crystal, case, functional, d_min(N_ads-Ti_surf) [Å], d_min(N_ads-C_surf) [Å], largest Δd(N-H) on adsorption [Å]
clean TiC(100) with adsorbed NH2, "coverage 0.82 per nm², intact", r2SCAN+rVV10, 2.16, 1.49, -0.007